First-principles data

- a free-standing (011) film of 5 cation layers cut from antipolar orthorhombic (Pbca) Hf0.5Zr0.5O2, indexed on a 10.0 × 5.2 × 5.1 Å cell, Hf and Zr in alternate planes, bare: r²SCAN+rVV10 (remark: not checked against measurements; it may have no barrier to the lower form; only metastable) E_surf (mean of both faces) 2.07 J m-2, E_rel (reference: bulk monoclinic P21/c) 965.4 meV per cation, energy relative to the most stable structure found for this film 15 meV per cation, magnitude of the vacuum-level step across the film 0.57 eV
- Ir/Ir(111), single adatom at an A-type step with alternating Ir and Ni edge atoms: transition-state theory on r²SCAN+rVV10 with PBEsol's prefactor (remark: this method missed its lab check on barriers; the adatom is metastable, as it's lower once it enters or rearranges the surface; the slab's magnetism may be an artefact; the added element's arrangement is assumed) jump rate per path parallel to the step at its foot, 25 °C 7.8e-12 s⁻¹, jump rate per path parallel to the step at its foot, 100 °C 4.6e-07 s⁻¹, jump rate per path parallel to the step at its foot, 250 °C 0.12 s⁻¹, jump rate per path parallel to the step at its foot, 400 °C 130 s⁻¹
- clean m-HfO2(001), etch step PF3(g) → F (on 2 Hf) + PF2 (on 1 Hf and 1 O) (PF3 breaking its P-F bond), 1.06 nm² cell: RPBE//r²SCAN+rVV10 (remark: not checked against measurements; the surface is metastable, as it has a lower form) adsorption energy E_ads prior to reaction, with negative values for exothermic adsorption 0.15 eV, reaction energy referenced to the separated reactants -1.89 eV
- the reaction SiCl2* → SiCl* + Cl* on Ni/Si-terminated NiSi(111) precovered with 3.5 Cl per nm², 1.16 nm² cell: harmonic transition-state theory on rev-vdW-DF2 (remark: this method missed its lab check on clean surfaces' barriers; the saddle has no imaginary mode on a rigid slab; the surface itself rearranges; the layer rearranges into a higher form than its reference, and a lower one may exist; any barrier to entering the layer is left out) log10 of the reactive sticking coefficient at 300 °C, neglecting site blocking by the layer 0.0
- amorphous phase of In-Ga-Zn-O with 1:3:2 cation stoichiometry, O atom (bonded to 2 In and 1 Ga; 3.38 Å from the defect) at interstitial H (charge -1; as a hydroxyl; nearest metals Ga at 2.4 Å, In at 2.7 Å, In at 2.8 Å, Ga at 3.1 Å and Zn at 3.4 Å): LAK on r²SCAN geometries (remark: such values missed their lab check; a learned potential made the glass; metals trap two of the electrons, and in HSE06 such forms are almost never as stable as charge +1) C_Q (e²qQ/h) of ¹⁷O 3.95 MHz
- CH3C(C)(CH2)NH2(ads) on β-Mo2N(001) (Mo/N-term.): r²SCAN+rVV10//rev-vdW-DF2 (remark: the same calculation in rev-vdW-DF2 missed its lab check) ΔEf (vs. CH4(g), NH3(g), H2(g)) 2.51 eV
- the reactant complex of the gas-phase insertion AlCl3 + SiF2 → Al(SiClF2)Cl2, singlet: r²SCAN-D4//ωB97X-D3(BJ) (remark: not checked against measurements) enthalpy relative to the separated reactants at 298 K -90.0 kJ/mol
- MIM capacitor with TiN(001) electrodes, amorphous HfO2 and amorphous SiO2 dielectrics and 1.7 added O per nm², mean line of the regular Si atoms 3 to 5.5 Å from the metal in the amorphous SiO2 in a stack: PBEsol on r²SCAN geometries (remark: one small model of the interface; the frozen core made Si's shifts 12% too large in test molecules) σ of the initial-state Si 2p core-level shifts over atoms 0.30 eV
- melt-quenched amorphous InGaZnO4 (quench rate 270 K/ps), Zn atom (bonded to 4 O; 3.07 Å from the defect) at an O vacancy (charge +2; the missing O was bonded to 2 In and 2 Zn; nearest metals In at 2.2 Å, In at 2.4 Å, Zn at 2.7 Å, Zn at 2.9 Å and Zn at 3.1 Å): r²SCAN (remark: not checked against measurements; a learned potential made the glass; without the cell's charged background, about 0.2 eV higher per unit of positive charge; with the core hole its sign may differ) Zn 1s binding energy shift without final-state effects, relative to the Zn average in the defect-free film 0.51 eV, initial-state contribution to the Zn 1s binding energy shift, referenced to the same atom with no defect present 0.24 eV
- elementary step Mo(PF2)2(PF3)3* + * → Mo(PF2)2(PF3)2* + PF3* on Mo(110): rev-vdW-DF2 (remark: the barrier may be too low, as DFT didn't follow the whole path) Mo-P separation at the saddle point for the dissociating bond 3.60 Å, rigid-slab imaginary frequency at the first-order saddle point, given as a positive number 20 1/cm, q_Bader(ads) at the TS -1.85 e, zero-point vibrational energy correction to the forward reaction barrier -0.02 eV
- amorphous In-Ga-Zn oxide (In:Ga:Zn = 1:2:1), O atom (bonded to 3 In and 1 Zn; 2.86 Å from the defect) at interstitial H (charge -1; as H on metal; nearest metals Zn at 1.6 Å, In at 1.9 Å, Ga at 2.8 Å, In at 2.9 Å and In at 2.9 Å): LAK on r²SCAN geometries (remark: such values missed their lab check; a learned potential made the glass; usually not the lowest form at this charge) C_Q (e²qQ/h) of ¹⁷O -2.72 MHz
- wurtzite GaN (P6_3mc), vacant nitrogen site paired with a scandium-for-gallium substitution, net spin 0 μB at charge +3 and 1 μB at charge +2, in a metastable form at charge +3: HISS (remark: the pair isn't bound at some charges; such values missed their lab check) energy released on relaxing charge state +3 from the equilibrium geometry of charge state +2 to its own 0.77 eV, Huang-Rhys parameter for charge state +3, from the relaxed geometry of charge state +2 30, effective phonon frequency ħΩ for charge state +3 in the +3/+2 configuration coordinate diagram 22 meV, energy released on relaxing charge state +2 from the equilibrium geometry of charge state +3 to its own 0.82 eV, Huang-Rhys parameter for charge state +2, from the relaxed geometry of charge state +3 30, effective phonon frequency ħΩ for charge state +2 in the +3/+2 configuration coordinate diagram 24 meV
- bare Rh(111), C atom (in C5H5Mg; bonded to H, 2 C and Mg; one of 5 alike) of reacted MgCp2 (split into C5H5Mg (on Rh) and C5H5 (on Rh)), coverage 1.01 per nm²: r²SCAN+rVV10 (remark: other products may be lower) d(C–H) 1.08 Å, C–C bond length 1.42 Å, d(C–Mg) 2.34 Å, perpendicular height above the outermost heavy atom of the adsorbate-free substrate 4.2 Å
- C (Fd-3m), substitutional cerium atom: r²SCAN with HSE06 band edges (remark: not converged with the cell's size; such peaks were too low in GaN; not checked against measurements) PL peak position for radiative electron capture by the +1 charge state 3.26 eV
- antipolar orthorhombic (Pbca) ZrO2 with Ge on 9.38% of the cation sites, stress-free, one quasi-random Zr29Ge3O64 cell: r²SCAN (remark: not checked against measurements; the polar phase is strongly distorted) ΔE relative to the polar Pca2_1 phase 50.7 meV per formula unit
- substitutional Ni on one Si site 4.1 Å below the Si-terminated NbSi2(10-12) surface: RPBE on rescaled rev-vdW-DF2 geometries (remark: the same calculation in rev-vdW-DF2 missed its lab check on pure metals) energy change on replacing one Si with Ni (solid Si and ferromagnetic solid Ni reservoirs) 1.24 eV
- amorphous phase of In-Ga-Zn-O with 5:1:6 cation stoichiometry, In atom (bonded to 5 O; 3.00 Å from the defect) at interstitial H (charge +1; as a hydroxyl; nearest metals Zn at 2.5 Å, Zn at 2.6 Å, In at 2.7 Å, In at 3.0 Å and Zn at 3.3 Å): HSE06 on r²SCAN geometries (remark: such values missed their lab check, which had only other elements; a learned potential made the glass) ¹¹⁵In NMR quadrupolar coupling parameter C_Q 382 MHz
- β-Si3N4(0001) with 6.0 OH and 6.0 NH per nm², carrying the product of Ru(dmbd)(CO)3 → Ru(dmbd)(CO)2* + CO, H2 adsorbed, 1.50 nm² cell: HSE06-D3(BJ)//r²SCAN+rVV10 (remark: not checked against measurements; the slab has a lower form) non-dissociative adsorption energy (negative if bound) -0.10 eV
- substrate-free ZrO2 film with a thickness of 6 cation layers, cut parallel to the (010) plane of the polar Pca21 crystal, polar axis c, with 3 H2O taken up on each face per 27 Å² cell: one-shot HSE06 on r²SCAN+rVV10 orbitals and geometries (remark: not checked against measurements; some molecules are loosely bound and turn easily; sensitive to the arrangement of H) IP − IP_bare (each from the bulk valence band edge and averaged over both faces) -1.29 eV
- an isolated pair of neutral Co atoms, lowest electronic state found, relative to the separate atoms: scalar-relativistic LDA (remark: not checked against measurements) potential energy of interaction with the atoms 2 Å apart -4.097 eV
- the aqueous cleavage of the Ge-O bond of Ge(OH)3-OGe(OH)3 (a cluster model of GeO2) by HF2⁻ with NH4⁺, 3 further explicit waters, etchant at 1 mol/L, its parts already together, associative path: ωB97M-V/SMD//B3LYP-D4 (remark: this method missed its lab check) gas-phase electronic contribution to ΔG‡ at 25 °C -103.0 kJ/mol, solvation contribution to the Gibbs free energy of activation (implicit solvent, 25 °C) 46.6 kJ/mol, vibrational zero-point term in the activation Gibbs energy at T = 25 °C 14.2 kJ/mol, thermal enthalpy contribution to ΔG‡ at 25 °C -5.3 kJ/mol, −TΔS‡ at 25 °C 68.3 kJ/mol
- CH2C(N)CHO on Cu(111): RPBE//rev-vdW-DF2 (remark: the same calculation in rev-vdW-DF2 missed its lab check) formation energy ΔEf with respect to gaseous CH4, NH3, H2O and H2 6.50 eV
- L21 YAg2In, r2SCAN structure: LAK + Boltzmann transport with a constant relaxation time (remark: the same calculation in r2SCAN missed its lab check on Hall coefficients for a constant mean free path; the mean Hall coefficient's sign depends on the scattering that is assumed) initial slope dρ_H/dB of the ordinary Hall resistivity at 295 K (negative if electron-like) -1.28 ×10⁻¹⁰ m³/C
- reaction RuOF4(g) + SiH(CH3)3(g) → Ru(s) + SiF4(g) + CO(g) + 2 H2(g) + 2 CH3(g): CCSD(T) with measured sublimation enthalpies change in enthalpy on reaction, ΔH, at 298 K -5.78 eV